Calculated properties

Formula  Space group  Case  Method  Calculated smallest direct gap [eV]
Li2Nb2Se3S(11-20) surface  P3m1, No. 156  5.2 Å film  HSE06  0.701
Cd3S2Se  P63mc  (10-10) surface, 3.6 Å film  HSE06  2.792